1. O dangling bond (backed by two Hf) with Cl in place of the O near the interface of amorphous HfO2 on monolayer WS2, 1.4 Å into the amorphous HfO2 from interface 2: HISS (remark: one site in one model; shallow levels aren't counted) charge state of lowest formation energy for EF from Ev to Ec of monolayer WS2 0.00 e